Relaxed structures from a DFT study of interstitial H near the interface of Al2O3 on As-terminated GaAs(001)

They can include metastable forms and reference structures, such as a clean host or a free molecule. Learned potentials proposed many of the starting structures, and made any amorphous part.

A periodic cell (Al56As56Ga48H5O78, net moment 1 μB), relaxed in r2SCAN:
243
Lattice="11.3358 0 0 0 11.3358 0 -0.0883 -0.3394 31.3893" pbc="T T T"
As 9.583 3.415 0.209
As 1.137 6.584 0.321
As 1.112 0.564 0.433
As 7.461 7.212 0.353
As 4.187 4.101 0.477
H 0.084 5.512 0.545
As 10.236 10.048 0.515
H 5.322 5.111 0.597
As 4.874 10.139 0.731
As 6.584 0.555 0.932
Ga 8.541 5.268 1.488
Ga 11.231 2.463 1.669
Ga 11.28 8.147 1.779
Ga 2.657 5.435 1.878
Ga 5.885 8.179 1.909
Ga 2.821 11.048 1.905
Ga 5.489 2.528 1.98
Ga 8.595 10.9 2.078
As 7.09 3.969 3.131
As 1.335 3.848 3.192
As 9.838 6.694 3.153
As 4.235 6.816 3.188
As 1.432 9.509 3.238
As 9.938 1.14 3.324
As 4.124 1.122 3.406
As 7.138 9.541 3.478
Ga 5.637 5.343 4.585
Ga 11.274 5.312 4.587
Ga 8.455 2.551 4.652
Ga 2.826 8.144 4.689
Ga 0.012 10.969 4.654
Ga 5.642 11.017 4.748
Ga 2.712 2.556 4.754
Ga 8.548 8.054 4.75
As 1.389 6.696 6.044
As 1.363 1.058 6.124
As 7.074 1.116 6.094
As 9.878 3.937 6.078
As 4.225 3.954 6.066
As 7.035 6.7 6.098
As 4.208 9.583 6.112
As 9.944 9.551 6.089
Ga 5.631 2.522 7.484
Ga 11.272 2.485 7.499
Ga 2.801 5.331 7.505
Ga 8.46 5.311 7.517
Ga 0.008 8.128 7.483
Ga 5.638 8.159 7.498
Ga 2.802 10.998 7.536
Ga 8.495 10.985 7.479
As 4.236 1.097 8.908
As 9.88 1.064 8.925
As 1.378 3.893 8.903
As 7.043 3.903 8.925
As 9.894 6.744 8.895
As 4.216 6.756 8.916
As 1.391 9.544 8.916
As 7.068 9.576 8.898
Ga 2.805 2.491 10.329
Ga 8.455 2.481 10.334
Ga 5.642 5.347 10.322
Ga 11.287 5.311 10.309
Ga 8.479 8.148 10.317
Ga 2.802 8.155 10.349
Ga 11.295 10.947 10.317
Ga 5.665 11.018 10.312
As 1.388 1.028 11.697
As 4.226 3.942 11.723
As 9.834 3.942 11.732
As 1.376 6.702 11.733
As 4.234 9.607 11.709
As 7.079 1.064 11.772
As 7.077 6.734 11.753
As 9.863 9.553 11.754
Ga 11.245 2.443 13.022
Ga 5.681 2.563 13.117
Ga 11.253 8.077 13.128
Ga 5.671 8.213 13.094
Ga 2.792 5.309 13.176
Ga 2.829 11 13.157
Ga 8.483 10.971 13.225
Ga 8.441 5.323 13.258
As 1.352 3.761 14.442
As 9.944 1.085 14.546
As 4.254 1.186 14.493
As 4.275 6.807 14.513
As 1.374 9.484 14.471
As 7.026 9.535 14.623
As 7.028 3.882 14.695
As 9.901 6.718 14.68
Ga 11.221 5.022 15.913
Ga 2.819 8.171 15.935
Ga 0.102 10.97 15.903
Ga 5.655 11.128 15.909
Ga 2.79 2.489 15.995
Ga 5.475 5.301 16.025
Ga 8.527 2.42 16.084
Ga 8.529 8.217 16.122
As 1.909 6.048 17.023
As 9.559 10.148 17.132
As 3.695 10.196 17.151
As 1.842 0.605 17.394
As 3.695 4.331 17.443
As 7.035 1.015 17.548
As 10.121 3.57 17.504
As 7.04 6.679 17.488
H 5.937 2.102 17.726
H 1.405 6.252 18.442
Al 8.691 5.201 18.563
Al 10.04 9.846 19.392
Al 4.25 10.265 19.491
O 9.743 6.109 19.646
Al 6.396 7.394 19.7
O 10.906 8.329 19.925
O 5.08 8.738 20.002
O 5.308 0.296 20.083
O 8.186 4.342 20.135
O 8.414 10.137 20.107
O 2.729 1.991 20.237
O 2.25 7.502 20.197
O 2.583 10.307 20.159
Al 7.269 0.129 20.267
Al 1.486 0.565 20.382
O 5.482 3.257 20.413
O 5.13 6.262 20.433
Al 1.199 9.073 20.36
O 0.07 10.649 20.383
O 8.249 1.606 20.562
Al 4.444 1.804 20.554
O 0.262 1.955 20.604
O 0.361 4.628 20.589
Al 1.557 5.913 20.724
Al 3.949 7.561 20.686
Al 7.247 3.078 20.809
O 2.848 4.681 20.775
O 7.747 7.744 20.762
Al 1.538 3.267 20.907
Al 9.893 4.754 20.885
Al 9.594 7.42 20.869
Al 4.594 4.707 21.119
Al 9.983 1.656 21.276
Al 7.874 9.232 21.839
O 9.7 3.273 22.052
O 9.736 6.061 22.12
O 9.606 8.884 22.117
O 1.069 9.049 22.137
O 7.196 10.912 22.098
O 1.801 0.601 22.25
O 4.402 1.718 22.327
O 3.771 7.721 22.421
Al 10.932 10.098 22.354
O 10.131 0.371 22.463
O 1.354 6.366 22.451
O 7.013 2.944 22.59
O 4.84 4.556 22.843
O 1.497 3.438 22.854
O 4.176 10.246 22.933
Al 3.431 0.39 23.002
Al 2.075 7.911 22.988
O 6.689 8.509 23.153
Al 4.948 8.8 23.253
Al 5.447 2.632 23.428
Al 8.58 3.078 23.412
Al 1.369 1.786 23.517
Al 1.336 5.063 23.641
Al 7.499 0.228 23.725
Al 9.544 5.965 23.837
O 8.639 1.544 24.195
O 11.174 10.277 24.164
O 6.003 0.953 24.336
O 8.528 4.535 24.362
O 8.766 7.397 24.45
Al 10.034 0.376 24.477
O 2.752 1.134 24.474
O -0.023 1.72 24.521
O 8.634 10.409 24.54
Al 4.604 5.077 24.585
O 11.125 5.422 24.554
O 2.748 5.604 24.586
O 2.054 8.472 24.646
Al 6.744 7.668 24.812
O 4.95 3.339 24.933
O 4.922 8.228 24.925
O 6.305 5.935 25.031
Al 9.122 8.896 25.338
Al 0.768 9.499 25.383
Al 7.548 4.913 25.842
Al 3.473 8.998 25.787
O 4.242 10.592 25.926
Al 5.597 0.369 25.962
Al 2.839 0.537 26.161
Al -0.033 1.965 26.277
Al 10.837 5.085 26.332
O 7.573 8.51 26.258
O 10.724 8.763 26.302
Al 2.699 6.027 26.383
O 1.906 10.333 26.367
O 10.301 0.509 26.495
O 4.133 5.043 26.489
O 9.056 5.629 26.645
Al 4.748 3.394 26.705
O 10.629 3.454 26.707
O 4.446 1.523 26.799
O 1.663 1.832 26.81
O 6.974 0.064 26.892
O 6.586 3.834 26.931
O 1.079 5.624 26.973
O 3.136 7.686 26.954
Al 7.72 8.379 27.984
Al 11.108 8.742 28.128
Al 10.296 0.361 28.281
O 3.788 3.151 28.41
Al 8.877 5.615 28.427
Al 1.608 2.33 28.546
O 7.459 6.715 28.511
Al 6.927 0.137 28.607
O 9.394 8.638 28.614
Al 4.432 1.397 28.689
Al 6.821 3.564 28.706
O 1.01 7.635 28.692
O 0.199 10.403 28.692
O 11.115 1.849 28.777
Al 2.932 7.735 28.75
O 8.484 3.988 28.924
O 10.541 5.441 28.908
Al 1.011 5.741 28.907
O 5.127 -0.232 28.972
O 2.656 0.932 29.047
O 6.224 1.93 28.959
O 2.876 5.914 29.026
O 8.756 0.016 29.098
O 1.102 3.883 29.227
O 7.053 9.513 29.194
O 5.65 4.87 29.305
O 4.829 7.776 29.277
Al 10.543 3.566 29.407
O 2.947 9.449 29.374
Al 3.892 4.529 29.51
Al 1.769 10.784 29.602
Al 6.105 6.559 29.727
Al 4.787 9.539 29.715
Al 8.737 9.728 29.974
H 6.785 0.549 30.877

A periodic cell (Al56As56Ga48H5O78, net moment 1 μB), relaxed in r2SCAN:
243
Lattice="11.3358 0 0 0 11.3358 0 -0.0883 -0.3394 31.3893" pbc="T T T"
As 9.621 3.469 0.049
As 3.612 3.431 0.216
As 1.058 6.524 0.239
As 7.649 7.367 0.235
As 0.888 0.407 0.381
H 11.288 5.505 0.471
As 10.336 10.031 0.55
As 4.873 10.198 0.717
As 6.59 0.622 0.915
Ga 8.603 5.304 1.403
Ga 11.153 2.51 1.629
Ga 2.596 5.18 1.598
H 5.366 5.612 1.722
Ga 5.38 2.69 1.756
Ga 0.044 8.086 1.816
Ga 6.002 8.276 1.792
Ga 2.766 11.026 1.896
Ga 8.595 10.958 2.082
As 4.493 6.497 2.673
As 7.113 3.952 3.011
As 9.853 6.693 3.133
As 1.295 3.839 3.174
As 4.135 1.173 3.291
As 9.964 1.152 3.314
As 1.481 9.461 3.256
As 7.164 9.566 3.464
Ga 5.694 5.305 4.517
Ga 8.437 2.559 4.588
Ga 11.27 5.306 4.582
Ga 0.034 10.956 4.64
Ga 2.722 2.547 4.693
Ga 2.896 8.047 4.653
Ga 8.555 8.053 4.726
Ga 5.606 11.049 4.681
As 7.057 1.128 6.041
As 9.854 3.931 6.046
As 4.222 3.972 6.006
As 1.383 6.69 6.03
As 1.38 1.062 6.091
As 7.023 6.704 6.056
As 4.216 9.58 6.062
As 9.945 9.554 6.066
Ga 5.623 2.54 7.442
Ga 8.483 10.999 7.44
Ga 11.27 2.488 7.463
Ga 2.803 5.33 7.479
Ga 8.449 5.316 7.489
Ga 0.007 8.133 7.47
Ga 5.64 8.175 7.468
Ga 2.811 10.996 7.505
As 4.239 1.108 8.878
As 9.876 1.07 8.891
As 1.377 3.893 8.875
As 7.035 3.908 8.899
As 9.886 6.746 8.874
As 4.218 6.763 8.886
As 1.396 9.551 8.892
As 7.07 9.585 8.872
Ga 2.804 2.496 10.307
Ga 8.453 2.488 10.31
Ga 11.287 5.314 10.287
Ga 5.639 5.356 10.302
Ga 2.806 8.159 10.329
Ga 8.477 8.157 10.299
Ga 5.666 11.029 10.29
Ga 11.293 10.955 10.292
As 1.385 1.036 11.678
As 4.223 3.949 11.706
As 9.833 3.946 11.713
As 1.375 6.708 11.715
As 7.074 6.743 11.735
As 4.236 9.616 11.69
As 9.863 9.562 11.736
As 7.08 1.072 11.755
Ga 11.244 2.45 13.012
Ga 5.68 2.571 13.105
Ga 11.254 8.086 13.114
Ga 5.673 8.223 13.082
Ga 2.827 11.008 13.141
Ga 2.792 5.317 13.166
Ga 8.44 5.332 13.243
Ga 8.485 10.981 13.215
As 1.348 3.771 14.434
As 9.944 1.093 14.543
As 4.251 1.193 14.483
As 4.279 6.818 14.502
As 1.374 9.495 14.46
As 7.027 9.545 14.618
As 7.027 3.893 14.685
As 9.897 6.73 14.668
Ga 11.218 5.037 15.906
Ga 2.82 8.182 15.923
Ga 0.105 10.978 15.903
Ga 5.651 11.137 15.906
Ga 2.788 2.498 15.989
Ga 5.478 5.314 16.024
Ga 8.526 2.433 16.082
Ga 8.528 8.226 16.124
As 1.908 6.067 17.012
As 9.573 10.146 17.145
As 3.694 10.203 17.156
As 1.843 0.616 17.396
As 3.69 4.346 17.438
As 7.032 1.025 17.544
As 10.119 3.59 17.502
As 7.042 6.689 17.503
H 5.935 2.111 17.719
H 1.42 6.294 18.429
Al 8.694 5.212 18.589
Al 10.035 9.841 19.413
Al 4.238 10.262 19.504
O 9.735 6.114 19.688
Al 6.394 7.395 19.723
O 10.899 8.33 19.959
O 5.065 8.733 20.02
O 5.304 0.29 20.093
O 8.405 10.135 20.119
O 8.18 4.342 20.153
O 2.234 7.495 20.232
O 2.571 10.313 20.178
Al 7.264 0.13 20.281
O 2.721 1.988 20.265
Al 1.473 0.571 20.411
O 5.472 3.248 20.419
Al 1.189 9.074 20.394
O 0.058 10.654 20.413
O 5.126 6.257 20.45
O 8.251 1.605 20.559
Al 4.436 1.795 20.575
O 0.253 1.963 20.606
O 0.351 4.631 20.62
Al 3.94 7.552 20.706
Al 7.239 3.071 20.812
O 2.838 4.685 20.806
Al 1.542 5.913 20.778
O 7.745 7.746 20.79
Al 1.529 3.268 20.939
Al 9.884 4.759 20.922
Al 9.593 7.422 20.917
Al 4.588 4.699 21.131
Al 9.979 1.663 21.284
Al 7.87 9.242 21.856
O 9.691 3.271 22.067
O 9.605 8.906 22.148
O 7.2 10.925 22.113
O 9.738 6.057 22.171
O 1.063 9.056 22.171
O 1.766 0.619 22.285
O 4.392 1.702 22.346
O 3.763 7.717 22.441
Al 10.934 10.127 22.386
O 10.14 0.407 22.497
O 1.321 6.369 22.502
O 7.004 2.909 22.59
O 4.845 4.534 22.849
O 1.477 3.442 22.886
O 4.142 10.246 22.946
Al 3.399 0.392 23.023
Al 2.069 7.911 23.02
O 6.679 8.527 23.159
Al 4.937 8.811 23.264
Al 5.444 2.609 23.444
Al 8.564 3.065 23.417
Al 1.339 1.798 23.574
Al 7.506 0.228 23.746
Al 1.308 5.059 23.695
Al 9.536 5.936 23.896
O 8.63 1.551 24.232
O 11.202 10.333 24.192
O 6.006 0.94 24.363
O 8.489 4.513 24.367
Al 10.04 0.41 24.532
O 2.738 1.131 24.5
O 8.751 7.394 24.45
O -0.043 1.801 24.611
Al 4.603 5.064 24.583
O 11.1 5.368 24.645
O 2.758 5.611 24.579
O 8.652 10.417 24.552
O 2.058 8.483 24.676
Al 6.74 7.668 24.809
O 4.955 3.327 24.947
O 4.925 8.239 24.934
O 6.286 5.937 25.014
Al 9.117 8.892 25.33
Al 0.778 9.522 25.403
Al 7.499 4.9 25.838
Al 3.488 9.002 25.808
Al 5.611 0.369 26
O 4.25 10.595 25.955
Al 2.854 0.551 26.193
O 7.566 8.53 26.247
O 10.725 8.748 26.289
Al -0.031 1.983 26.392
Al 2.731 6.036 26.369
O 1.908 10.352 26.4
O 10.293 0.511 26.507
O 4.152 5.05 26.479
Al 10.823 5.121 26.479
O 8.995 5.628 26.602
Al 4.729 3.393 26.724
O 4.459 1.521 26.834
O 1.696 1.879 26.815
O 6.994 0.065 26.927
O 10.607 3.468 26.964
O 6.554 3.846 26.966
O 1.139 5.611 26.959
O 3.17 7.682 26.969
Al 7.697 8.401 27.97
Al 11.108 8.678 28.108
Al 10.317 0.303 28.281
O 3.77 3.166 28.408
Al 8.833 5.671 28.382
O 7.397 6.729 28.446
Al 6.943 0.141 28.644
Al 1.705 2.354 28.564
O 9.392 8.586 28.61
O 11.187 1.767 28.726
Al 6.815 3.58 28.739
O 10.55 5.519 28.658
O 1.042 7.622 28.678
O 0.19 10.334 28.665
Al 4.443 1.41 28.75
Al 2.964 7.707 28.764
O 8.487 4.033 28.876
Al 1.045 5.739 28.9
O 5.142 -0.227 28.989
O 2.655 0.885 29.039
O 6.244 1.937 28.988
O 8.793 -0.018 29.124
Al 10.529 3.54 29.06
O 1.056 3.893 29.141
O 2.909 5.897 29.087
O 7.079 9.52 29.212
O 4.841 7.784 29.298
O 5.667 4.863 29.426
O 2.954 9.43 29.37
Al 1.754 10.741 29.544
Al 3.904 4.485 29.634
Al 6.118 6.578 29.733
Al 4.779 9.55 29.721
Al 8.773 9.682 29.975
H 6.879 0.46 30.85

A periodic cell (Al56As56Ga48H5O78, charge +1), relaxed in r2SCAN:
243
Lattice="11.3358 0 0 0 11.3358 0 -0.0883 -0.3394 31.3893" pbc="T T T"
As 9.614 3.473 0.057
As 3.619 3.46 0.23
As 1.043 6.531 0.23
As 7.63 7.352 0.251
As 0.888 0.401 0.381
H 11.273 5.508 0.454
As 10.323 10.031 0.554
As 4.88 10.217 0.702
As 6.59 0.642 0.917
Ga 8.584 5.295 1.409
Ga 11.151 2.506 1.62
Ga 2.559 5.185 1.59
Ga 5.378 2.701 1.767
H 5.28 5.655 1.782
Ga 0.004 8.064 1.801
Ga 6 8.299 1.783
Ga 2.789 11.055 1.876
Ga 8.589 10.965 2.078
As 4.454 6.544 2.682
As 7.097 3.964 3.05
As 9.822 6.698 3.14
As 1.285 3.836 3.176
As 1.461 9.484 3.215
As 4.125 1.193 3.298
As 9.955 1.159 3.312
As 7.159 9.575 3.464
Ga 5.672 5.326 4.543
Ga 8.429 2.559 4.605
Ga 11.232 5.291 4.555
Ga 2.709 2.557 4.707
Ga 8.541 8.064 4.739
Ga 0.008 10.977 4.657
Ga 5.612 11.079 4.653
Ga 2.579 8.339 4.981
As 4.215 3.972 6.018
As 1.374 1.066 6.101
As 7.049 1.127 6.053
As 9.849 3.931 6.058
As 1.336 6.633 6.079
As 7.021 6.708 6.07
As 4.262 9.614 6.105
As 9.937 9.557 6.077
Ga 5.621 2.544 7.456
Ga 11.263 2.488 7.48
Ga 2.826 5.313 7.526
Ga 8.442 5.311 7.503
Ga 5.653 8.147 7.513
Ga 11.309 8.146 7.515
Ga 2.793 11.021 7.547
Ga 8.477 11.004 7.458
As 4.243 1.114 8.894
As 9.869 1.073 8.903
As 1.37 3.889 8.89
As 7.03 3.908 8.911
As 9.872 6.736 8.893
As 4.212 6.766 8.917
As 1.39 9.552 8.912
As 7.068 9.589 8.886
Ga 2.799 2.494 10.329
Ga 8.449 2.49 10.327
Ga 11.285 5.312 10.309
Ga 5.641 5.351 10.325
Ga 8.472 8.16 10.32
Ga 5.664 11.029 10.311
Ga 11.284 10.961 10.313
Ga 2.798 8.163 10.36
As 1.381 1.036 11.69
As 4.22 3.948 11.716
As 9.828 3.947 11.724
As 1.371 6.707 11.728
As 7.072 6.743 11.746
As 4.233 9.619 11.703
As 9.86 9.563 11.747
As 7.079 1.073 11.766
Ga 11.241 2.451 13.024
Ga 5.678 2.571 13.118
Ga 11.25 8.086 13.129
Ga 5.671 8.224 13.095
Ga 2.792 5.316 13.18
Ga 2.823 11.01 13.157
Ga 8.482 10.981 13.229
Ga 8.438 5.333 13.259
As 1.348 3.77 14.438
As 9.944 1.092 14.547
As 4.249 1.194 14.489
As 4.279 6.817 14.506
As 1.373 9.493 14.465
As 7.026 9.544 14.624
As 7.025 3.893 14.69
As 9.896 6.73 14.676
Ga 11.218 5.036 15.911
Ga 2.821 8.181 15.93
Ga 0.103 10.975 15.908
Ga 5.651 11.138 15.909
Ga 2.786 2.498 15.996
Ga 5.478 5.316 16.031
Ga 8.525 2.432 16.086
Ga 8.527 8.226 16.133
As 1.906 6.068 17.01
As 9.568 10.15 17.144
As 3.696 10.201 17.154
As 1.843 0.613 17.393
As 3.688 4.348 17.439
As 7.029 1.029 17.541
As 10.123 3.584 17.5
As 7.044 6.688 17.5
H 5.933 2.116 17.709
H 1.417 6.301 18.424
Al 8.697 5.208 18.582
Al 10.037 9.84 19.411
Al 4.243 10.258 19.502
O 9.74 6.111 19.677
Al 6.398 7.392 19.721
O 10.904 8.328 19.948
O 5.071 8.73 20.015
O 5.31 0.286 20.087
O 8.184 4.339 20.142
O 8.406 10.132 20.113
O 2.239 7.493 20.223
O 2.574 10.31 20.169
Al 7.266 0.126 20.283
O 2.726 1.984 20.252
Al 1.478 0.568 20.402
O 5.475 3.245 20.409
O 5.132 6.253 20.443
Al 1.194 9.071 20.386
O 0.061 10.652 20.407
O 8.254 1.601 20.551
Al 4.44 1.792 20.567
O 0.258 1.96 20.596
O 0.356 4.628 20.607
Al 3.944 7.547 20.7
Al 7.242 3.068 20.802
O 2.843 4.683 20.795
Al 1.547 5.911 20.769
O 7.752 7.742 20.783
Al 1.534 3.265 20.923
Al 9.889 4.755 20.91
Al 9.599 7.419 20.907
Al 4.593 4.694 21.122
Al 9.983 1.66 21.273
Al 7.877 9.238 21.849
O 9.695 3.269 22.056
O 9.611 8.903 22.14
O 7.203 10.919 22.109
O 9.745 6.054 22.159
O 1.069 9.053 22.163
O 1.772 0.613 22.274
O 4.394 1.699 22.338
O 3.769 7.711 22.435
Al 10.94 10.124 22.375
O 10.143 0.404 22.489
O 1.326 6.368 22.492
O 7.008 2.907 22.58
O 4.848 4.526 22.84
O 1.484 3.439 22.871
Al 3.404 0.387 23.015
Al 2.075 7.909 23.011
O 4.143 10.239 22.952
O 6.686 8.521 23.154
Al 4.944 8.805 23.256
Al 5.446 2.611 23.432
Al 8.567 3.061 23.405
Al 1.344 1.796 23.555
Al 7.507 0.225 23.74
Al 1.316 5.053 23.677
Al 9.54 5.932 23.88
O 8.632 1.549 24.224
O 11.208 10.333 24.183
O 6.007 0.937 24.355
O 8.497 4.509 24.358
O 8.758 7.387 24.446
Al 10.043 0.409 24.51
O 2.737 1.13 24.493
O 8.657 10.415 24.546
O -0.04 1.804 24.592
Al 4.608 5.061 24.572
O 11.106 5.359 24.63
O 2.762 5.605 24.568
O 2.064 8.479 24.671
Al 6.746 7.664 24.802
O 4.964 3.326 24.941
O 4.932 8.234 24.929
O 6.291 5.933 25.008
Al 9.123 8.889 25.319
Al 0.784 9.521 25.392
Al 7.505 4.894 25.824
Al 3.496 8.995 25.797
Al 5.611 0.365 25.987
O 4.249 10.591 25.953
Al 2.853 0.544 26.18
O 7.574 8.524 26.244
O 10.73 8.748 26.281
Al -0.023 1.986 26.363
Al 2.732 6.036 26.351
O 1.904 10.35 26.401
O 10.301 0.521 26.503
O 4.15 5.046 26.475
Al 10.828 5.112 26.451
O 9.005 5.616 26.597
Al 4.734 3.392 26.714
O 4.46 1.519 26.826
O 1.695 1.869 26.817
O 6.994 0.061 26.916
O 1.139 5.611 26.95
O 10.625 3.464 26.966
O 6.56 3.846 26.961
O 3.173 7.678 26.962
Al 7.708 8.4 27.965
Al 11.116 8.684 28.094
Al 10.324 0.316 28.272
O 3.785 3.163 28.409
Al 8.842 5.66 28.373
O 7.416 6.729 28.456
Al 6.947 0.145 28.629
Al 1.695 2.347 28.563
O 9.403 8.595 28.607
Al 4.447 1.408 28.731
Al 6.82 3.576 28.728
O 10.552 5.512 28.676
O 1.044 7.622 28.672
O 0.19 10.339 28.668
O 11.189 1.77 28.756
Al 2.964 7.706 28.754
O 8.495 4.023 28.877
Al 1.048 5.736 28.875
O 5.148 -0.227 28.981
O 6.249 1.933 28.985
O 8.798 -0.003 29.119
O 2.659 0.89 29.051
Al 10.536 3.544 29.05
O 1.066 3.894 29.143
O 2.908 5.899 29.091
O 7.091 9.521 29.212
O 4.848 7.785 29.293
O 5.673 4.862 29.422
O 2.958 9.428 29.368
Al 1.76 10.74 29.53
Al 3.909 4.488 29.62
Al 6.123 6.576 29.722
Al 4.783 9.549 29.704
Al 8.788 9.7 29.951
H 6.87 0.499 30.854

A periodic cell (Al56As56Ga48H5O78, charge -1), relaxed in r2SCAN:
243
Lattice="11.3358 0 0 0 11.3358 0 -0.0883 -0.3394 31.3893" pbc="T T T"
As 9.635 3.464 0.036
As 3.605 3.363 0.182
As 1.079 6.52 0.25
As 7.713 7.405 0.178
As 0.902 0.415 0.382
H 11.311 5.505 0.495
As 10.36 10.032 0.545
As 4.872 10.176 0.728
As 6.595 0.596 0.912
Ga 8.635 5.316 1.385
H 5.536 5.503 1.529
Ga 11.168 2.518 1.633
Ga 2.646 5.16 1.577
Ga 5.395 2.678 1.731
Ga 0.084 8.111 1.837
Ga 6.041 8.257 1.768
Ga 2.753 11.007 1.922
Ga 8.611 10.948 2.084
As 4.628 6.38 2.533
As 7.161 3.917 2.954
As 9.878 6.697 3.125
As 1.314 3.858 3.167
As 9.982 1.149 3.312
As 4.15 1.169 3.283
As 1.518 9.435 3.309
As 7.165 9.56 3.461
Ga 5.735 5.276 4.45
Ga 3.113 7.856 4.433
Ga 8.455 2.551 4.576
Ga 11.305 5.333 4.6
Ga 0.056 10.944 4.62
Ga 2.734 2.549 4.678
Ga 8.566 8.053 4.715
Ga 5.593 11.03 4.701
As 7.059 1.132 6.028
As 9.862 3.941 6.031
As 4.231 3.994 5.976
As 7.013 6.705 6.026
As 1.421 6.761 5.986
As 4.161 9.556 6.021
As 1.384 1.07 6.082
As 9.949 9.562 6.059
Ga 11.276 2.498 7.446
Ga 5.619 2.552 7.418
Ga 2.783 5.362 7.432
Ga 0.017 8.123 7.444
Ga 5.618 8.201 7.423
Ga 8.481 11.001 7.426
Ga 8.446 5.328 7.465
Ga 2.831 10.997 7.478
As 4.236 1.123 8.869
As 9.879 1.076 8.879
As 1.384 3.908 8.858
As 7.035 3.917 8.884
As 4.219 6.77 8.864
As 9.879 6.758 8.863
As 1.394 9.562 8.876
As 7.063 9.585 8.857
Ga 2.805 2.511 10.292
Ga 8.454 2.494 10.291
Ga 11.284 5.323 10.266
Ga 5.635 5.365 10.283
Ga 2.805 8.166 10.303
Ga 8.469 8.162 10.285
Ga 5.664 11.037 10.269
Ga 11.296 10.959 10.277
As 1.384 1.046 11.669
As 7.079 1.079 11.745
As 4.223 3.96 11.703
As 9.833 3.952 11.704
As 1.374 6.718 11.703
As 7.069 6.749 11.731
As 4.234 9.623 11.679
As 9.859 9.569 11.728
Ga 11.242 2.455 13.004
Ga 5.679 2.577 13.096
Ga 11.252 8.094 13.103
Ga 5.668 8.23 13.074
Ga 2.826 11.015 13.127
Ga 2.789 5.327 13.155
Ga 8.438 5.337 13.231
Ga 8.483 10.987 13.204
As 1.345 3.779 14.432
As 9.941 1.099 14.542
As 4.251 1.197 14.481
As 4.275 6.825 14.503
As 1.371 9.503 14.456
As 7.024 9.552 14.616
As 7.026 3.897 14.684
As 9.895 6.736 14.664
Ga 11.216 5.044 15.905
Ga 2.816 8.189 15.92
Ga 0.104 10.986 15.9
Ga 5.648 11.142 15.907
Ga 2.786 2.503 15.983
Ga 5.475 5.319 16.022
Ga 8.524 2.44 16.082
Ga 8.526 8.232 16.119
As 1.907 6.072 17.016
As 9.578 10.146 17.151
As 3.69 10.209 17.162
As 1.841 0.623 17.4
As 3.689 4.349 17.439
As 10.115 3.599 17.507
As 7.04 6.694 17.511
As 7.031 1.027 17.552
H 5.933 2.112 17.731
H 1.419 6.291 18.436
Al 8.691 5.215 18.599
Al 10.03 9.842 19.42
Al 4.229 10.266 19.509
O 9.729 6.115 19.704
Al 6.386 7.397 19.729
O 10.891 8.331 19.971
O 5.057 8.736 20.027
O 5.296 0.293 20.102
O 8.399 10.137 20.126
O 8.174 4.344 20.165
O 2.225 7.495 20.245
O 2.563 10.314 20.19
Al 7.26 0.134 20.283
O 2.713 1.989 20.282
Al 1.465 0.573 20.426
O 5.466 3.25 20.432
Al 1.181 9.076 20.407
O 0.052 10.655 20.424
O 5.117 6.261 20.459
O 8.246 1.608 20.57
Al 4.43 1.797 20.587
O 0.246 1.965 20.619
O 0.344 4.631 20.637
Al 3.932 7.556 20.716
Al 7.233 3.072 20.825
O 2.831 4.683 20.822
Al 1.536 5.912 20.795
O 7.737 7.748 20.799
Al 9.876 4.761 20.938
Al 9.585 7.423 20.932
Al 1.521 3.267 20.96
Al 4.583 4.702 21.144
Al 9.973 1.664 21.299
Al 7.861 9.245 21.865
O 9.683 3.272 22.081
O 7.195 10.929 22.119
O 9.73 6.058 22.187
O 9.595 8.909 22.157
O 1.054 9.055 22.183
O 1.756 0.623 22.302
O 4.387 1.704 22.358
Al 10.925 10.127 22.402
O 10.134 0.407 22.509
O 1.314 6.367 22.517
O 3.753 7.721 22.451
O 6.999 2.908 22.603
O 1.466 3.441 22.907
O 4.842 4.542 22.859
O 4.138 10.251 22.946
Al 3.391 0.395 23.036
Al 2.06 7.91 23.034
O 6.668 8.53 23.164
Al 4.927 8.815 23.274
Al 8.558 3.066 23.434
Al 5.441 2.602 23.46
Al 1.33 1.797 23.602
Al 1.3 5.061 23.719
Al 7.502 0.228 23.755
Al 9.53 5.936 23.916
O 8.625 1.55 24.244
O 11.194 10.329 24.206
O 6.003 0.939 24.375
O 8.48 4.515 24.38
O 2.737 1.13 24.515
O 8.745 7.399 24.454
Al 10.033 0.409 24.561
O -0.05 1.795 24.641
Al 4.599 5.066 24.595
O 2.754 5.613 24.592
O 8.645 10.416 24.559
O 11.093 5.373 24.664
O 2.05 8.485 24.688
Al 6.732 7.672 24.816
O 4.915 8.243 24.942
O 4.945 3.327 24.955
O 6.282 5.941 25.021
Al 9.112 8.892 25.34
Al 0.77 9.521 25.42
Al 3.478 9.008 25.825
Al 7.493 4.907 25.855
Al 5.611 0.372 26.018
O 4.252 10.597 25.965
Al 2.855 0.556 26.213
O 7.554 8.539 26.245
O 10.717 8.743 26.3
Al -0.044 1.973 26.436
Al 2.731 6.035 26.388
O 1.91 10.352 26.404
O 10.278 0.492 26.519
O 4.156 5.053 26.484
Al 10.816 5.129 26.512
O 8.987 5.639 26.608
Al 4.724 3.393 26.734
O 4.46 1.523 26.845
O 1.697 1.889 26.813
O 6.995 0.069 26.941
O 10.586 3.469 26.97
O 6.548 3.845 26.974
O 1.142 5.604 26.969
O 3.167 7.683 26.979
Al 7.68 8.398 27.968
Al 11.094 8.666 28.128
Al 10.302 0.279 28.3
O 3.751 3.169 28.405
Al 8.823 5.688 28.394
O 7.365 6.722 28.415
Al 1.723 2.361 28.562
O 10.547 5.527 28.638
O 9.374 8.564 28.613
Al 6.941 0.133 28.662
O 11.182 1.757 28.692
O 1.039 7.618 28.686
O 0.188 10.322 28.668
Al 4.441 1.414 28.777
Al 6.811 3.584 28.751
Al 2.963 7.705 28.777
O 8.478 4.048 28.881
Al 1.043 5.737 28.923
O 5.138 -0.224 28.999
O 2.652 0.874 29.017
O 6.241 1.941 28.994
O 8.783 -0.054 29.142
Al 10.523 3.531 29.06
O 1.045 3.887 29.138
O 2.908 5.89 29.088
O 7.05 9.506 29.205
O 4.83 7.776 29.308
O 5.659 4.861 29.437
O 2.954 9.429 29.372
Al 3.898 4.476 29.65
Al 1.753 10.737 29.553
Al 6.117 6.578 29.736
Al 4.784 9.545 29.733
Al 8.741 9.63 30.015
H 6.886 0.421 30.843
